First-principles data

[Cu(NH<sub>2</sub>OH)<sub>3</sub>]+ in aqueous media, trigonal planar, singlet, ligand bound by 3 amine N, protonated at O on N ×3; ligand, in any protonation state: hydroxylamine by ωB97M-V/SMD//B3LYP-D4 with no outer waters → lowest Wiberg bond order from Cu to the ligand's amine N 0.15, highest Wiberg bond order from Cu to the ligand's amine N 0.21